formula, symmetry, system, experimental value, functional, remark, EA [eV]
theta-Al2O3, -, "(001) surface plane, 10.9 Å thin film", Al2O3 (phase not stated): electron affinity = 1.92 eV, DFT-LDA, -, 3.94
Mn1 Pt1 Se4, "C2/m, No. 12", "free-standing 2D crystal, 1 monolayer", -, DFT-LDA, not the ground state, 5.36